[rigid-ion Morse (force field)] monoclinic Al2Si2O7 (C2/m) (remark: doubtful: it relaxed to a cell whose proportions differ from the given one's by over 8%; without LO-TO splitting): highest phonon wavenumber at q = 0 (without LO–TO splitting) = 1079 cm^-1
[N12-SX] Si (P21/m), (010) surface, 3.8 Å film, hydrogen-capped: computed smallest valence-to-conduction band gap at the same k-point = 3.869 eV [measured: bulk Si (diamond, Fd-3m): smallest direct gap 3.4 eV (approximate)]
[PBEsol] PtPdNi2 (R-3m) (remark: without LO-TO splitting): highest phonon wavenumber at q = 0 (without LO–TO splitting) = 266 cm^-1
[DD-r²SCANH] rhombohedral ZnPS3 (R-3), oxygen dopant on a sulfur site, 1/24 substitution: computed max. energy gap near EF = 3.647 eV, computed energy gap between occupied and unoccupied states = 3.647 eV [measured: undoped ZnPS3 (C2/m): optical gap 3.4 eV]
[r²SCAN+D3(BJ)] monoclinic Bi2S3O12 (C2/c), titanium dopant on a bismuth site, 1/4 substitution: total magnetic moment per cell = 1 Bohr magnetons
[WC] monoclinic La2AgGa10 (C2/m), indium dopant on a gallium site (site 1 of 4), 1/40 substitution: density of electronic states g(E) within roughly 0.4 eV on either side of the Fermi level = 0.312 states/eV per atom
[r2SCAN] orthorhombic TlCNS (Pbcm), (0 1 0) surface, 6.7 Å thick film: ⟨dNN⟩ = 1.701 angstrom, extent of the slab's atomic coordinates along the surface normal = 5.539 angstrom, shortest interatomic contact = 1.179 angstrom
[PET-OMAD-S+D3(BJ) (machine-learned potential)] monoclinic Ga4NP2As (Cm), silicon dopant on a nitrogen site, 1/4 substitution: substitution energy = 1.12 eV
[r2SCAN] tetragonal SrCo2Ga2 (P4/nmm), (1 0 0) surface, 6.2 Å thick film (remark: doubtful): workfunction = 3.53 eV
[vdW-DF2] Pb4Si4Ge3C5 (Imm2): volume per atom = 21.3 Å3/atom
[HSE06] rhombohedral Ca3Ag2Al7 (R-3m), neutral carbon in an interstitial position, calculated in a cell of 48 atoms: density of electronic states g(E) within roughly 0.4 eV on either side of the Fermi level = 0.308 states/eV per atom
[r2SCAN] hexagonal ZrNi2Sn (P63/mmc), (10-10) surface, 11.0 Å thick film: ⟨dNN⟩ = 2.505 angstrom, extent of the slab's atomic coordinates along the surface normal = 9.415 angstrom, shortest interatomic contact = 2.305 angstrom